compound  system  functional  remark  result
amorphous HfO$_2$ with 6.7 OH/nm²  reaction C7H8N* + H* → toluidine at a full inhibitor layer of p-toluidine (bound by toluidine + OH* → C7H8N* + H2O; 4.2 per nm²), 1.19 nm² cell  r2SCAN+rVV10  one patch of a glass that a learned potential made  d$_{TS}$(H–N) of the bond formed in the reaction 1.31 Å; d$_{TS}$(O–H) of the bond cleaved in the reaction 1.18 Å; d$_{TS}$(N–Hf) of the bond cleaved in the reaction 2.33 Å; minimum possible magnitude of the transition state's imaginary frequency 1030 cm^-1; ZPE correction to E$_a$ -0.11 eV
amorphous MoO3 with 4.1 OH per nm² (a model of molybdenum's native oxide)  reaction O-H* + Ru(tmm)(CO)3 → O-Ru(CO)3(tmm·H)* (Ru(tmm)(CO)3 = tricarbonyl(trimethylenemethane)ruthenium) at a full inhibitor layer of butanethiol (bound by BuSH + OH* → C4H9S* + H2O; 4.1 per nm²), less one molecule per cell,, 1.46 nm² cell  rev-vdW-DF2//r2SCAN+rVV10  not checked against measurements; one patch of a glass that a learned potential made  energy change of reaction from isolated reactants to adsorbed products -0.25 eV
bare W(110)  reaction CHO2* + H2O → HCOOH + OH* at a full inhibitor layer of HCOOH (bound by HCOOH → CHO2* + ½ H2; 7.4 per nm²), 1.48 nm² cell, gas at 10 Pa  transition-state theory on r2SCAN+rVV10  this method missed its lab check on layers' densities and losses; the loss may only thin the layer  log10 of the site-normalized net reaction rate in s⁻¹ at 150 °C, with competing channels neglected -9.0; log10 of the site-normalized net reaction rate in s⁻¹ at 250 °C, with competing channels neglected -6.1; log10 of the site-normalized net reaction rate in s⁻¹ at 350 °C, with competing channels neglected -4.1; log10 of the site-normalized net reaction rate in s⁻¹ at 450 °C, with competing channels neglected -2.6
bare ruthenium(0001)  H2 adsorbed on a full inhibitor layer of isopropanol (bound by iPrOH → C3H7O* + ½ H2; 3.8 per nm²), 1.57 nm² cell, gas at 10 Pa  transition-state theory on r2SCAN+rVV10  this method missed its lab check on layers' densities and losses; the adsorbed molecule has a nearly broken bond  common logarithm of the fraction of sites occupied by the intact molecule at equilibrium at 250 °C, disregarding reactions -5.7
pristine TiN(100)  reaction MoO2(acac)2 → C10H13MoO6* + H* (by C-H scission, on the surface's metal atoms; MoO2(acac)2 = bis(acetylacetonato)dioxomolybdenum) at a full inhibitor layer of butanethiol (bound by BuSH → C4H9S* + ½ H2; 5.6 per nm²), 1.78 nm² cell, gas at 10 Pa  transition-state theory on r2SCAN+rVV10  not checked against measurements; from a constrained structure, not a true saddle; its electronic state is in doubt; the final products' energy is unknown; the reference layer relaxed to a lower form; with estimated vibrations  log10 of the site-normalized net reaction rate in s⁻¹ at 150 °C, with competing channels neglected -46.1; log10 of the site-normalized net reaction rate in s⁻¹ at 250 °C, with competing channels neglected -38.4; log10 of the site-normalized net reaction rate in s⁻¹ at 350 °C, with competing channels neglected -33.1
alpha-cristobalite SiO$_2$(101) with 4.9 surface NH$_2$ sites/nm²  reaction N-H* + Hf(MeCp)2Me(OMe) → N-Hf(MeCp)2(OMe)* + CH4 (Hf(MeCp)2Me(OMe) = methoxo(methyl)bis(methylcyclopentadienyl)hafnium), 1.63 nm² cell, gas at 10 Pa  transition-state theory on ωB97M-V//r2SCAN+rVV10  r2SCAN+rVV10 missed its lab check on sticking probabilities; the slab has a lower form; the surface is metastable, as it has a lower form; with estimated vibrations  log10 of the site-normalized net reaction rate in s⁻¹ at 150 °C, with competing channels neglected -9.7; log10 of the site-normalized net reaction rate in s⁻¹ at 250 °C, with competing channels neglected -8.7; log10 of the site-normalized net reaction rate in s⁻¹ at 350 °C, with competing channels neglected -8.0; log10 of the site-normalized net reaction rate in s⁻¹ at 450 °C, with competing channels neglected -7.5
bare copper(111)  reaction Ru(EtCp)(NC4H4) → C11H12NRu* + H* (by C-H scission; Ru(EtCp)(NC4H4) = (ethylcyclopentadienyl)(pyrrolyl)ruthenium) at a full inhibitor layer of butanethiol (bound by BuSH → C4H9S* + ½ H2; 6.1 per nm²), less one molecule per cell,, 1.48 nm² cell  r2SCAN+rVV10  not checked against measurements  TS energy relative to separated reactants 2.26 eV; activation energy E$_a$ referenced to the adsorbed state 2.88 eV; inhibitor-induced shift in transition-state energy (inhibited minus uninhibited surface, each at its best site) 2.29 eV; energy change of reaction from isolated reactants to adsorbed products 1.56 eV
bare cobalt(0001)  reaction Ru(PhEt)(Et-chd) → Ru(Et-chd)* + PhEt* (Ru(PhEt)(Et-chd) = (1-ethyl-1,4-cyclohexadiene)(ethylbenzene)ruthenium), 1.47 nm² cell, gas at 10 Pa  transition-state theory on optB88-vdW//r2SCAN+rVV10  r2SCAN+rVV10 missed its lab check on sticking probabilities; from a constrained structure, not a true saddle; the adsorbed molecule has a nearly broken bond; with estimated vibrations  activation energy of the reaction from the adsorbed state, from the local Arrhenius slope at 250 °C 0.23 eV; log10 of the rate constant from the adsorbed state in s⁻¹ at 250 °C 12.5
disordered RuO2 layer on Ru(0001), with 3.8 OH per nm² (a model of ruthenium's native oxide), carrying the product of O-H* + MoF6 → O-MoF5* + HF  reaction MoF5* + H2 → MoHF4* + HF, 1.57 nm² cell  r2SCAN+rVV10  not checked against measurements; one patch of a glass that a learned potential made; the precursor's own reaction is doubtful  activation energy E$_a$ referenced to the adsorbed state 1.46 eV; TS energy relative to separated reactants 1.30 eV
amorphous Al$_2$O$_3$ with 7.2 OH/nm²  reaction O-H* + SiHCl3 → O-SiCl3* + H2, 1.11 nm² cell  r2SCAN+rVV10  not checked against measurements; one patch of a glass that a learned potential made; other bonds change too; the slab has a lower form  energy change of reaction from isolated reactants to adsorbed products -1.37 eV
Si(100)-(2×1), with one NH2 and one H on each dimer, and every NH2 on the same side of the row  reaction Si-H* + HfCl4 → Si-HfCl3* + HCl, 1.18 nm² cell  rev-vdW-DF2//r2SCAN+rVV10  r2SCAN+rVV10 missed its lab check on barriers  activation energy E$_a$ referenced to the adsorbed state 2.10 eV; TS energy relative to separated reactants 0.50 eV
bare TaN(100) (cubic, distorted)  MoO2Br2 adsorbed, 1.54 nm² cell  rev-vdW-DF2//r2SCAN+rVV10  not checked against measurements; its electronic state is in doubt; the ideal slab's distortion is peculiar to this cell  molecular ΔE$_{ads}$ (negative for binding) -5.80 eV
4H-SiC(0001), with one H on each top Si atom  reaction Si-H* + MoCl5 → Si-Cl* + MoHCl4, 0.98 nm² cell  HSE06-D3(BJ)//r2SCAN+rVV10 with a CCSD(T) cluster correction  not checked against measurements; on the hexagonally stacked one of this polytype's two terraces  energy change of reaction from isolated reactants to adsorbed products -1.09 eV; ΔE$_{rxn}$ (separated reactants → separated products) -0.56 eV; energy of desorption of the volatile product 0.53 eV
wurtzite CoO(0001) with 5.7 bridging OH per nm² (a model of cobalt's native oxide)  reaction [C4H9O3P]* + Hf(NMe2)4 → NMe2* + [C4H9O3P]Hf(NMe2)3* (Hf(NMe2)4 = tetrakis(dimethylamido)hafnium) at a full inhibitor layer of butylphosphonic acid (bound by BuPO3H2 → PC4H10O3* + H*; 2.8 per nm²), less one molecule per cell,, 1.40 nm² cell  r2SCAN+rVV10  not checked against measurements; from a constrained structure, not a true saddle  TS energy relative to separated reactants -0.26 eV
amorphous WO3 with 4.1 OH per nm² (a model of tungsten's native oxide)  HfCl4 adsorbed on a full inhibitor layer of trimethoxy(propyl)silane (bound by Si(nPr)(OMe)3 + H* → SiC5H13O2* + CH4O; 2.0 per nm²), less one molecule per cell,, 1.46 nm² cell, gas at 10 Pa  transition-state theory on HSE06-D3(BJ)//r2SCAN+rVV10  not checked against measurements; one patch of a glass that a learned potential made; with estimated vibrations  common logarithm of the fraction of sites occupied by the intact molecule at equilibrium at 250 °C, disregarding reactions 0.0
AlN(0001), with NH2 on three in four of the top Al atoms and NH3 on the rest, carrying the product of N-H* + MoO2Br2 → N-MoO2Br* + HBr  reaction MoO2Br* + H2 → MoHO2* + HBr, 1.00 nm² cell  r2SCAN+rVV10  not checked against measurements; the polar slab has an unscreened field; the precursor's own reaction is doubtful  ΔE$_{rxn}$ (separated reactants → separated products) 1.53 eV
Si$_{0.5}$Ge$_{0.5}$(100) with OH on the Si end and H on the Ge end of each dimer, placed on alternate sides of the row  bis(ethylcyclopentadienyl)ruthenium adsorbed on a full inhibitor layer of (dimethylamino)trimethylsilane (bound by SiMe3(NMe2) + H* → SiC3H9* + C2H7N; 3.3 per nm²), 1.22 nm² cell  r2SCAN+rVV10  not checked against measurements; one random arrangement of the alloy  molecular ΔE$_{ads}$ (negative for binding) -0.57 eV
amorphous Si3N4 with 4.3 NH2 and 4.3 NH per nm², carrying the product of Ru(PhEt)(Et-chd) → Ru(PhEt)* + Et-chd  reaction Ru(PhEt)* + H2 → Ru(PhEt)(H2) (which leaves the surface, with the co-reactant's H-H bond parted), 1.16 nm² cell  ωB97M-V//r2SCAN+rVV10  not checked against measurements; its edge-sharing tetrahedra may be unusually reactive; one patch of a glass that a learned potential made; the precursor's own reaction is doubtful; the reference surface relaxed to a lower form; the slab has a lower form; the surface rearranged as it relaxed  energy change of reaction from isolated reactants to adsorbed products -0.23 eV